Computed values

crystal	space group	functional	remark	result
ScSbO4	Cmmm	r²SCAN	-	effective longitudinal optical phonon frequency 80 meV
indium sulphide (In2S3)	Cc	r2SCAN+rVV10 and r2SCAN	signs depend on the cell's orientation	d31 -2.2 pC/N; d32 -1.6 pC/N; d33 4.8 pC/N; d35 3.3 pC/N